First-principles data

Crystal  Space group  Functional  Compression modulus [GPa]
Ta5Mo2C8  I4/mmm, No. 139  r2SCAN  298
Ti10O19  C2/m  r2SCAN  185
CdSn2As2  R-3m, No. 166  r²SCAN+rVV10  59
Ba3Bi3O8  P-1, No. 2  r²SCAN+U  74